First-principles data

HfRhSi in P-62m by vdW-DF-cx -> density of electronic states g(E) within roughly 0.4 eV on either side of the Fermi level 0.547 states/eV per atom
In$_3$Na in Fm-3m by PBE (remark: doubtful) -> density of electronic states g(E) within roughly 0.4 eV on either side of the Fermi level 0.333 states/eV per atom
MoRu$_6$W in P-6m2 by PBEsol -> density of electronic states g(E) within roughly 0.4 eV on either side of the Fermi level 0.942 states/eV per atom
MoNbS$_2$Se$_2$ in P3m1, Sb$_{Se}$ defect (next to 3 Mo), site fraction 1/8 by LDA (remark: doubtful) -> density of electronic states g(E) within roughly 0.4 eV on either side of the Fermi level 0.509 states/eV per atom
Ti3Al3Si2C4 in P3m1, neutral Si vacancy (site 2 of 2), 48-atom cell by PBE -> density of electronic states g(E) within roughly 0.4 eV on either side of the Fermi level 0.259 states/eV per atom
cubic vanadium monoxide by r2SCAN -> density of electronic states g(E) within roughly 0.4 eV on either side of the Fermi level 1.198 states/eV per atom
AsIn$_3$Sb$_2$ in P3m1, V$_{Sb}^{×}$ defect (site 1 of 2), 24-atom simulation cell by PBE (remark: doubtful) -> density of electronic states g(E) within roughly 0.4 eV on either side of the Fermi level 0.171 states/eV per atom
Mo$_3$S$_8$Ta in P-6m2 by rVV10 -> density of electronic states g(E) within roughly 0.4 eV on either side of the Fermi level 0.185 states/eV per atom
β-antimony telluride in C2/m, Cd$_{Sb}$ defect (site 2 of 2), site fraction 1/12 by r²SCAN+D3(BJ) -> density of electronic states g(E) within roughly 0.4 eV on either side of the Fermi level 0.516 states/eV per atom
pyrite-type palladium diselenide, Sb$_{Se}$ defect, 12.5% Sb substitution by r2SCAN -> density of electronic states g(E) within roughly 0.4 eV on either side of the Fermi level 0.515 states/eV per atom
MgScB4 in Pmmm, In substituting for Mg, 1 in 4 by PBEsol -> density of electronic states g(E) within roughly 0.4 eV on either side of the Fermi level 0.211 states/eV per atom
MnNiP in P-62m by PBE -> density of electronic states g(E) within roughly 0.4 eV on either side of the Fermi level 0.633 states/eV per atom, spin polarisation near the Fermi level -48.27 %, largest local magnetic moment (spin contribution) 2.295 Bohr magnetons
Pt2Si3 in P63/mmc, neutral Pt-on-Si antisite (6-fold site), 30-atom cell by PBE -> density of electronic states g(E) within roughly 0.4 eV on either side of the Fermi level 0.307 states/eV per atom
B$_2$Co$_3$Y in P6/mmm by LAK -> density of electronic states g(E) within roughly 0.4 eV on either side of the Fermi level 0.515 states/eV per atom
BiNi$_3$Sn$_3$ in Cm by r²SCAN+SOC -> density of electronic states g(E) within roughly 0.4 eV on either side of the Fermi level 0.433 states/eV per atom
La2Pd5Au5 in P-3m1 by r2SCAN -> density of electronic states g(E) within roughly 0.4 eV on either side of the Fermi level 0.392 states/eV per atom